Simulation summary

TiV2B in Cmcm
functional: r2SCAN
Drude plasma frequency: 2.69 eV
rms electron group velocity at EF: 2.01 ×10⁵ m/s
ρλ: 15.1 ×10⁻¹⁶ Ω m²
minimum plasma frequency: 2.28 eV
Drude plasma energy (maximum over directions): 3.02 eV
ρλ product along the best axis: 13.1 ×10⁻¹⁶ Ω m²

Ti3Er2Si4 in P41212, no. 92
functional: r2SCAN
Drude plasma frequency: 1.72 eV
rms electron group velocity at EF: 1.82 ×10⁵ m/s
ρλ: 32.4 ×10⁻¹⁶ Ω m²
minimum plasma frequency: 1.30 eV
Drude plasma energy (maximum over directions): 1.90 eV
ρλ product along the best axis: 27.2 ×10⁻¹⁶ Ω m²

La2MgIr4Ga3 in P-4m2
functional: r2SCAN
Drude plasma frequency: 3.38 eV
rms electron group velocity at EF: 4.49 ×10⁵ m/s
ρλ: 20.1 ×10⁻¹⁶ Ω m²
minimum plasma frequency: 3.24 eV
Drude plasma energy (maximum over directions): 3.45 eV
ρλ product along the best axis: 18.7 ×10⁻¹⁶ Ω m²

Ga3ZnLa6 in P21/m, no. 11
functional: r2SCAN
Drude plasma frequency: 1.52 eV
rms electron group velocity at EF: 1.79 ×10⁵ m/s
ρλ: 41.4 ×10⁻¹⁶ Ω m²
minimum plasma frequency: 1.43 eV
Drude plasma energy (maximum over directions): 1.60 eV
ρλ product along the best axis: 38.2 ×10⁻¹⁶ Ω m²

beta-NiMn
functional: r2SCAN
Drude plasma frequency: 6.35 eV
rms electron group velocity at EF: 6.18 ×10⁵ m/s
ρλ: 9.95 ×10⁻¹⁶ Ω m²
current spin polarisation P: 80 %

CoFeY in Imma, no. 74
functional: r2SCAN
Drude plasma frequency: 3.44 eV
rms electron group velocity at EF: 3.74 ×10⁵ m/s
ρλ: 17.8 ×10⁻¹⁶ Ω m²
minimum plasma frequency: 3.17 eV
Drude plasma energy (maximum over directions): 3.76 eV
ρλ product along the best axis: 14.5 ×10⁻¹⁶ Ω m²

Pt6BaB4 in P-3m1, no. 164
functional: r2SCAN
Drude plasma frequency: 4.11 eV
rms electron group velocity at EF: 6.17 ×10⁵ m/s
ρλ: 18.7 ×10⁻¹⁶ Ω m²
minimum plasma frequency: 4.03 eV
Drude plasma energy (maximum over directions): 4.26 eV
ρλ product along the best axis: 17.8 ×10⁻¹⁶ Ω m²

Al8Cu4Zr in I4/mmm, no. 139
functional: r2SCAN
Drude plasma frequency: 3.90 eV
rms electron group velocity at EF: 5.43 ×10⁵ m/s
ρλ: 19.3 ×10⁻¹⁶ Ω m²
minimum plasma frequency: 3.59 eV
Drude plasma energy (maximum over directions): 4.04 eV
ρλ product along the best axis: 18.7 ×10⁻¹⁶ Ω m²

Pd7Y3Ge4 in C2/m, no. 12
functional: r2SCAN
Drude plasma frequency: 2.80 eV
rms electron group velocity at EF: 3.27 ×10⁵ m/s
ρλ: 22.5 ×10⁻¹⁶ Ω m²
minimum plasma frequency: 2.53 eV
Drude plasma energy (maximum over directions): 3.14 eV
ρλ product along the best axis: 17.2 ×10⁻¹⁶ Ω m²

Al5Ag in P4/mmm, no. 123
functional: r2SCAN
Drude plasma frequency: 9.46 eV
rms electron group velocity at EF: 12.6 ×10⁵ m/s
ρλ: 7.26 ×10⁻¹⁶ Ω m²
minimum plasma frequency: 7.43 eV
Drude plasma energy (maximum over directions): 10.32 eV
ρλ product along the best axis: 6.24 ×10⁻¹⁶ Ω m²

Hg2AgPd3 in Cmmm, no. 65
functional: r2SCAN
Drude plasma frequency: 6.10 eV
rms electron group velocity at EF: 10.3 ×10⁵ m/s
ρλ: 14.2 ×10⁻¹⁶ Ω m²
minimum plasma frequency: 5.48 eV
Drude plasma energy (maximum over directions): 7.17 eV
ρλ product along the best axis: 10.6 ×10⁻¹⁶ Ω m²

Sn2ZnRhSr in P4/nmm, no. 129
functional: r2SCAN
Drude plasma frequency: 4.53 eV
rms electron group velocity at EF: 6.56 ×10⁵ m/s
ρλ: 16.4 ×10⁻¹⁶ Ω m²
minimum plasma frequency: 3.37 eV
Drude plasma energy (maximum over directions): 5.02 eV
ρλ product along the best axis: 13.5 ×10⁻¹⁶ Ω m²

Ni3Ti3GeSi2 in P-62m, no. 189
functional: r2SCAN
Drude plasma frequency: 1.81 eV
rms electron group velocity at EF: 1.66 ×10⁵ m/s
ρλ: 27.1 ×10⁻¹⁶ Ω m²
minimum plasma frequency: 1.55 eV
Drude plasma energy (maximum over directions): 2.25 eV
ρλ product along the best axis: 20.5 ×10⁻¹⁶ Ω m²

Al3AgMg in P-1, no. 2
functional: r2SCAN
Drude plasma frequency: 6.47 eV
rms electron group velocity at EF: 9.37 ×10⁵ m/s
ρλ: 11.7 ×10⁻¹⁶ Ω m²
minimum plasma frequency: 5.50 eV
Drude plasma energy (maximum over directions): 7.02 eV
ρλ product along the best axis: 10.2 ×10⁻¹⁶ Ω m²

GaCo4Sc2Ge3 in P-4m2, no. 115
functional: r2SCAN
Drude plasma frequency: 2.29 eV
rms electron group velocity at EF: 1.89 ×10⁵ m/s
ρλ: 20.0 ×10⁻¹⁶ Ω m²
minimum plasma frequency: 1.80 eV
Drude plasma energy (maximum over directions): 2.50 eV
ρλ product along the best axis: 17.2 ×10⁻¹⁶ Ω m²

Nb2ZrAs in Cmcm, no. 63
functional: r2SCAN
Drude plasma frequency: 3.66 eV
rms electron group velocity at EF: 4.74 ×10⁵ m/s
ρλ: 18.4 ×10⁻¹⁶ Ω m²
minimum plasma frequency: 3.57 eV
Drude plasma energy (maximum over directions): 3.71 eV
ρλ product along the best axis: 17.8 ×10⁻¹⁶ Ω m²

WTi3N4 in Pm-3m, no. 221
functional: r2SCAN
Drude plasma frequency: 8.40 eV
rms electron group velocity at EF: 7.42 ×10⁵ m/s
ρλ: 5.26 ×10⁻¹⁶ Ω m²

AuPd2Mg2Sc5 in P4/mbm, no. 127
functional: r2SCAN
Drude plasma frequency: 2.75 eV
rms electron group velocity at EF: 3.34 ×10⁵ m/s
ρλ: 24.7 ×10⁻¹⁶ Ω m²
minimum plasma frequency: 2.39 eV
Drude plasma energy (maximum over directions): 3.37 eV
ρλ product along the best axis: 19.8 ×10⁻¹⁶ Ω m²

PtNi in Cm, no. 8
functional: r2SCAN
Drude plasma frequency: 5.55 eV
rms electron group velocity at EF: 4.63 ×10⁵ m/s
ρλ: 9.13 ×10⁻¹⁶ Ω m²
minimum plasma frequency: 4.45 eV
Drude plasma energy (maximum over directions): 6.55 eV
ρλ product along the best axis: 6.44 ×10⁻¹⁶ Ω m²

AgRh3Sc4 in P4/mmm, no. 123
functional: r2SCAN
Drude plasma frequency: 4.34 eV
rms electron group velocity at EF: 5.53 ×10⁵ m/s
ρλ: 15.5 ×10⁻¹⁶ Ω m²
minimum plasma frequency: 4.15 eV
Drude plasma energy (maximum over directions): 4.71 eV
ρλ product along the best axis: 14.0 ×10⁻¹⁶ Ω m²

Mo3Ni2Pt4 in C2/m
functional: r2SCAN
Drude plasma frequency: 3.20 eV
rms electron group velocity at EF: 2.62 ×10⁵ m/s
ρλ: 13.8 ×10⁻¹⁶ Ω m²
minimum plasma frequency: 3.04 eV
Drude plasma energy (maximum over directions): 3.37 eV
ρλ product along the best axis: 12.6 ×10⁻¹⁶ Ω m²

RuO2F2 in P41212, no. 92
functional: r2SCAN
Drude plasma frequency: 1.70 eV
rms electron group velocity at EF: 1.83 ×10⁵ m/s
ρλ: 37.5 ×10⁻¹⁶ Ω m²
minimum plasma frequency: 1.17 eV
Drude plasma energy (maximum over directions): 2.43 eV
ρλ product along the best axis: 19.8 ×10⁻¹⁶ Ω m²

BiRh4Sc3 in R-3m, no. 166
functional: r2SCAN
Drude plasma frequency: 2.83 eV
rms electron group velocity at EF: 3.44 ×10⁵ m/s
ρλ: 23.8 ×10⁻¹⁶ Ω m²
minimum plasma frequency: 2.76 eV
Drude plasma energy (maximum over directions): 2.95 eV
ρλ product along the best axis: 20.5 ×10⁻¹⁶ Ω m²

PdIr3La8Te4 in R-3m, no. 166
functional: r2SCAN+rVV10
Drude plasma frequency: 3.39 eV
rms electron group velocity at EF: 4.05 ×10⁵ m/s
ρλ: 18.6 ×10⁻¹⁶ Ω m²
minimum plasma frequency: 3.31 eV
Drude plasma energy (maximum over directions): 3.54 eV
ρλ product along the best axis: 15.9 ×10⁻¹⁶ Ω m²